Computed values

Crystal	Symmetry	Case	Functional	Remark	Specific surface energy [J m⁻²]
(151)-oriented RbTe<sub>3</sub> surface	Cmcm, orthorhombic	-	r2SCAN+rVV10	-	0.22
(20-1)-oriented VZr<sub>2</sub>CrN<sub>4</sub> surface	Cm, monoclinic	-	r2SCAN meta-GGA	-	1.88
(114)-oriented AlRe<sub>4</sub>V<sub>3</sub> surface	I4/mmm, tetragonal	-	r2SCAN meta-GGA	-	3.20
NaSr3Fe8As8	C2/m	(001) surface	r2SCAN meta-GGA	-	0.70
(011)-oriented SnMg<sub>23</sub>N<sub>16</sub> surface	P1, triclinic	-	r2SCAN meta-GGA	-	1.25
(-111)-oriented TiF<sub>4</sub> surface	P1, triclinic	-	r2SCAN+U+rVV10	-	0.19
Li8Th3ZrTe12	P2	(021) surface	r2SCAN meta-GGA	perhaps lowered by a distortion	0.34
(201)-oriented Al<sub>7</sub>Ga<sub>8</sub>Cu<sub>16</sub>BiTe<sub>32</sub> surface	P-4, tetragonal	-	r2SCAN meta-GGA	-	0.40
(100)-oriented Al<sub>4</sub>La<sub>4</sub>BaLi<sub>10</sub>SiO<sub>20</sub> surface	I-42m, tetragonal	-	r2SCAN meta-GGA	-	1.28
(001)-oriented Mn<sub>2</sub>Mg<sub>5</sub>O<sub>8</sub> surface	Immm, orthorhombic	-	r2SCAN+U	may be polar	1.05
Ag3PbZn2O6	C2/m	(100) surface	r2SCAN meta-GGA	-	0.63
(116)-oriented Pd<sub>7</sub>Fe surface	I4/mmm, tetragonal	-	r2SCAN meta-GGA	-	1.72
(121)-oriented orthorhombic HfSrO<sub>3</sub> surface	Pnma, orthorhombic	-	r2SCAN+rVV10	-	1.64
(11-20)-oriented Ga<sub>23</sub>Ge<sub>2</sub>As<sub>12</sub>P<sub>11</sub> surface	P3m1, trigonal	-	r2SCAN meta-GGA	-	0.80
Mg2Mo3O8	P63mc	(11-20) surface	r2SCAN+U+rVV10	-	1.70
Heusler Ru2HfSn	Fm-3m	(100) surface	r2SCAN meta-GGA	-	2.57
CsAu3Ga4	P4/mmm	(001) surface, another cut	r2SCAN+rVV10	-	0.56
(100)-oriented BiBaRbTeO<sub>6</sub> surface	F-43m, cubic	-	r2SCAN+rVV10	may be polar	1.06
Ag3TaO4	I-43m	(310) surface	r2SCAN meta-GGA	-	0.58
(211)-oriented Ga<sub>2</sub>Zn<sub>6</sub>Ni<sub>5</sub> surface	I-43m, cubic	no spin	r2SCAN meta-GGA	-	1.57
MgZnAs4	F222	(131) surface	r2SCAN meta-GGA	may be polar	0.63
(001)-oriented Gd<sub>2</sub>NaO<sub>2</sub> surface	I4/mmm, tetragonal	-	r2SCAN+rVV10	-	0.42
(112)-oriented NiLaSi surface	I4<sub>1</sub>md, tetragonal	no spin	r2SCAN meta-GGA	-	1.11
(102)-oriented NiAcC<sub>2</sub> surface	Pmc2<sub>1</sub>, orthorhombic	no spin	r2SCAN meta-GGA	-	1.06
(111)-oriented Zr<sub>9</sub>Sc<sub>4</sub>S<sub>24</sub> surface	C2/m, monoclinic	-	r2SCAN meta-GGA	-	0.41
(2-1-13)-oriented NdBa<sub>2</sub>SbO<sub>6</sub> surface	R-3, rhombohedral	-	r2SCAN meta-GGA	-	1.34
(110)-oriented Zn<sub>2</sub>MgCl<sub>6</sub> surface	C2/c, monoclinic	-	r2SCAN+rVV10	-	0.25
Mn5Si	C2/m	(11-2) surface	r2SCAN meta-GGA	-	1.61
(310)-oriented MgAgAs-type BiNiPr surface	-	no spin	r2SCAN+rVV10	-	1.32
(0001)-oriented PtRu surface	R-3m, rhombohedral	-	r2SCAN meta-GGA	-	1.19
(110)-oriented GaCo<sub>3</sub>B surface	Pm-3m, cubic	-	r2SCAN meta-GGA	-	1.95
Zn3Se2S	Cc	(101) surface	r2SCAN+rVV10	-	0.60